Calculated properties

DFT (r2SCAN) run on La3Pd3Si (lanthanum palladium silicide) (space group C2/m, No. 12) finished: average net Bader charge per La atom = 1.40 e, average net Bader charge per Pd atom = -1.27 e, average net Bader charge per Si atom = -0.38 e